Tl2BiO5 (C2/c, No. 15) | SCAN+rVV10 (remark: doubtful: it includes the strain energy of another functional's geometry) | formation energy -0.82 eV/atom
Ti5Pt (C2/m, No. 12) | PET-OMat-S (machine-learned potential) | formation energy -0.34 eV/atom
BaLaCoRuO6 (I-4, No. 82) | DFT (r2SCAN) | formation energy -2.33 eV/atom
VTa3C3Si (R3m, No. 160) | DFT-PBEsol | formation energy -0.52 eV/atom
C12H8AgN5Se3 (C2, No. 5) | rVV10 | formation energy 0.12 eV/atom
HfZrSiSe6 (P3m1, No. 156) | DFT (LDA) (remark: doubtful: it includes the strain energy of another functional's geometry) | formation energy -0.66 eV/atom
Ba2TiSnO6 (P4/mmm, No. 123) | MACE-MPA-0 (machine-learned potential) | formation energy -2.76 eV/atom
Ca2In (Cmcm, No. 63) | r2SCAN+rVV10 (remark: doubtful: it includes the strain energy of another functional's geometry) | formation energy -0.35 eV/atom
AgNi2SbTe4 (I-42m) | DFT (r2SCAN) | formation energy -0.04 eV/atom
AuGeBi (P3m1, No. 156) | RPA@r2SCAN (remark: doubtful: it includes the strain energy of another functional's geometry) | formation energy 0.18 eV/atom
PbSiP2 (I-42d) | DFT-PBEsol | formation energy -0.03 eV/atom
LaCu2Ga2 (P4/nmm, No. 129) | MACE-MPA-0 (machine-learned potential) | formation energy -0.46 eV/atom
Mn3Si (Fm-3m, No. 225) | SevenNet-l3i5 (machine-learned potential) | formation energy -0.36 eV/atom; vs experiment: formation enthalpy = -137 kJ/mol (298 K)
C8H18N2O4 (C2/m, No. 12) | r2SCAN+D3(BJ)-ATM | formation energy -0.46 eV/atom
CaHgAl4Ge2 (R-3m, No. 166) | DFT (r2SCAN) | formation energy -0.23 eV/atom
Hf2TaMn3 (R-3m, No. 166) | optB86b-vdW | formation energy -0.22 eV/atom
NaSO4 (P-1, No. 2) | DFT-PBEsol | formation energy -1.50 eV/atom
ordered SnS0.6Te0.4 (Immm, No. 71) | DFT (r2SCAN) | formation energy -0.31 eV/atom
Au3AlSbAs (P21/m) | TM (remark: doubtful: it includes the strain energy of another functional's geometry) | formation energy -0.02 eV/atom
CaRuFeP2 (I-4m2, No. 119) | DFT (r2SCAN) | formation energy -0.84 eV/atom
FeSi-type ZrSb | TM | formation energy -0.89 eV/atom
ordered Sn0.5Ge0.5O2 (I-4, No. 82) | DFT (r2SCAN) | formation energy -1.61 eV/atom
Hf3S3Se2Te (Cm, No. 8) | PET-OMat-S (machine-learned potential) (remark: doubtful: it includes the strain energy of another functional's geometry) | formation energy -1.18 eV/atom
CrAgTe4 (P2/m, No. 10) | DFT (r2SCAN) (remark: doubtful: it includes the strain energy of another functional's geometry) | formation energy -0.17 eV/atom